Calculated properties

Task: estimate the rev-vdW-DF2 result for a sheet of PbSe (lead(II) selenide).
Answer: ionization energy 4.54 eV

Task: estimate the Tersoff (force field) result for 4H-germanium ((0001) in-plane biaxial strain of +1.5%).
Answer: energy relative to the unstrained cell 5.673 meV/atom and mean in-plane stress, positive in tension 2.606 GPa